We ran rev-vdW-DF2//r2SCAN+rVV10 on the reaction AlEt3 → C6H14Al* + H* (by C-H scission; AlEt3 = triethylaluminium) at a full inhibitor layer of butanethiol (bound by BuSH → C4H9S* + ½ H2; 5.9 per nm²) on clean Mo(110) (supercell area of 1.54 nm²) (remark: not checked against measurements; a structure isn't fully relaxed; from a constrained structure, not a true saddle; the inhibitors move aside, over an unknown barrier) and found that its apparent barrier (transition state vs. separated reactants) is 2.76 eV, its activation barrier relative to the adsorbed state is 3.25 eV and its inhibitor-induced shift in transition-state energy (inhibited minus uninhibited surface, each at its best site) is 4.61 eV.
When the reaction WF6 → WF5* + F* at a full inhibitor layer of aniline (bound by aniline → C6H6N* + ½ H2; 4.5 per nm²) on TiN (100), bare (supercell area of 1.78 nm²) is calculated with optB88-vdW//r2SCAN+rVV10 (remark: not checked against measurements; from a constrained structure, not a true saddle; the top may be a constrained point on the way into the layer), the apparent barrier (transition state vs. separated reactants) is 0.72 eV and the inhibitor-induced shift in transition-state energy (inhibited minus uninhibited surface, each at its best site) is 3.37 eV.
We ran optB88-vdW//r2SCAN+rVV10 on the reaction O-H* + Ru(tmm)(CO)3 → O-Ru(CO)3(tmm·H)* (Ru(tmm)(CO)3 = tricarbonyl(trimethylenemethane)ruthenium) at a full inhibitor layer of aniline (bound by aniline → C6H6N* + H*; 1.4 per nm²), less one molecule per cell, on dried amorphous SiO2, with strained, exposed Si and 1.4 free OH per nm² (1.45 nm² cell) (remark: not checked against measurements; one patch of a glass that a learned potential made; the slab has a lower form) and found that its apparent barrier (transition state vs. separated reactants) is 0.21 eV, its activation barrier relative to the adsorbed state is 1.05 eV, its inhibitor-induced shift in transition-state energy (inhibited minus uninhibited surface, each at its best site) is 0.26 eV and its final-state energy with products adsorbed, relative to reactants at infinite separation is -1.10 eV.
When the reaction Ge-O + HF → Ge-F + H-O of one molecule with one Ge-O bond in a-GeO2 (at one 1.76 Å bond picked as typical, with the attacked Ge bonded to O at 1.74, O at 1.76, O at 1.76 and O at 1.77 Å, and the leaving O to 2 Ge at an angle of 126° to the bond) is calculated with PBE0-D3(BJ) on r2SCAN+rVV10 geometries (remark: barely checked against measurements; a learned potential made the glass; probably about 0.2 eV too low, to judge by coupled cluster on molecules; the attacked bond doesn't fully break), the transition state energy ETS (referenced to the free gas and pristine glass) is 0.62 eV and the ΔE‡ relative to the molecule's lowest minimum beside the bond is 0.94 eV.
When the reaction N-H* + MoO2Cl2 → N-MoO2Cl* + HCl at a full inhibitor layer of benzenethiol (bound by PhSH + NH2* → C6H5S* + NH3; 3.4 per nm²), less one molecule per cell, on a-Si3N4 slab terminated by NH2 (4.3 nm⁻²) and NH (4.3 nm⁻²) (supercell area of 1.16 nm²) is calculated with optB88-vdW//r2SCAN+rVV10 (remark: not checked against measurements; its edge-sharing tetrahedra may be unusually reactive; one patch of a glass that a learned potential made; the slab has a lower form), the apparent barrier (transition state vs. separated reactants) is 0.25 eV and the activation barrier relative to the adsorbed state is 1.32 eV.
When the reaction [C6H5S]* + HfCl4 → Cl* + [C6H5S]HfCl3 at a full inhibitor layer of benzenethiol (bound by PhSH → C6H5S* + ½ H2; 5.4 per nm²) on bare Cu(111) (1.48 nm² cell) is calculated with optB88-vdW//r2SCAN+rVV10 (remark: not checked against measurements; a higher saddle may lie on the way; an inhibitor lifts off the surface, over an unknown barrier; from a constrained structure, not a true saddle), the apparent barrier (transition state vs. separated reactants) is 0.47 eV and the activation barrier relative to the adsorbed state is 0.96 eV.
When the reaction O-H* + InMe3 → O-InMe2* + CH4 (InMe3 = trimethylindium) on a-Al2O3 (7.2 OH/nm²) (supercell area of 1.11 nm²) is calculated with ωB97M-V//r2SCAN+rVV10 (remark: r2SCAN+rVV10 missed its lab check on barriers; one patch of a glass that a learned potential made; the slab has a lower form), the apparent barrier (transition state vs. separated reactants) is -0.77 eV.
When the reaction O-H* + HfCl4 → O-HfCl3* + HCl at a full inhibitor layer of acetic acid (bound by AcOH + OH* → C2H3O2* + H2O; 3.4 per nm²) on amorphous WO3 with 4.1 OH/nm² (model of the native oxide on W) (supercell area of 1.46 nm²) is calculated with ωB97M-V//r2SCAN+rVV10 (remark: not checked against measurements; from a constrained structure, not a true saddle; one patch of a glass that a learned potential made), the apparent barrier (transition state vs. separated reactants) is 0.21 eV, the activation barrier relative to the adsorbed state is 1.77 eV and the inhibitor-induced shift in transition-state energy (inhibited minus uninhibited surface, each at its best site) is 0.92 eV.
We ran optB88-vdW//r2SCAN+rVV10 on the reaction Ru(C6H6)(chd) → C12H13Ru* + H* (by C-H scission; Ru(C6H6)(chd) = (benzene)(1,3-cyclohexadiene)ruthenium) on clean Co(0001) (supercell area of 0.84 nm²) (remark: r2SCAN+rVV10 missed its lab check on barriers; a higher saddle may lie on the way; crowded by its periodic images) and found that its apparent barrier (transition state vs. separated reactants) is -0.74 eV.
We ran optB88-vdW//r2SCAN+rVV10 on the reaction Hf(NMe2)4 → C8H23HfN4* + H* (by C-H scission; Hf(NMe2)4 = tetrakis(dimethylamido)hafnium) at a full inhibitor layer of aniline (bound by aniline → C6H6N* + ½ H2; 2.0 per nm²), less one molecule per cell, on clean W(110) (supercell area of 1.48 nm²) (remark: not checked against measurements; an unconfirmed saddle) and found that its apparent barrier (transition state vs. separated reactants) is -1.71 eV, its activation barrier relative to the adsorbed state is 0.47 eV and its inhibitor-induced shift in transition-state energy (inhibited minus uninhibited surface, each at its best site) is 1.22 eV.
When the reaction Hf(NMe2)4 → Hf(NMe2)3* + NMe2* (Hf(NMe2)4 = tetrakis(dimethylamido)hafnium) at a full inhibitor layer of 1,3-dimethylimidazol-2-ylidene (bound by IMe → C5H7N2* + ½ H2; 3.8 per nm²) on clean Ru(0001) (supercell area of 1.57 nm²) is calculated with optB88-vdW//r2SCAN+rVV10 (remark: not checked against measurements; from a constrained structure, not a true saddle), the apparent barrier (transition state vs. separated reactants) is 6.55 eV, the activation barrier relative to the adsorbed state is 7.42 eV and the inhibitor-induced shift in transition-state energy (inhibited minus uninhibited surface, each at its best site) is 9.11 eV.
We ran rev-vdW-DF2//r2SCAN+rVV10 on the reaction O-H* + MoO2Cl2 → O-MoO2Cl* + HCl at a full inhibitor layer of ethanol (bound by EtOH + OH* → C2H5O* + H2O; 4.5 per nm²), less one molecule per cell, on hydroxylated monoclinic ZrO2(-111), with 4.5 bridging OH per nm² (1.33 nm² cell) (remark: not checked against measurements; a higher saddle may lie on the way; an unconfirmed saddle) and found that its apparent barrier (transition state vs. separated reactants) is -1.40 eV, its activation barrier relative to the adsorbed state is 0.29 eV and its inhibitor-induced shift in transition-state energy (inhibited minus uninhibited surface, each at its best site) is 0.31 eV.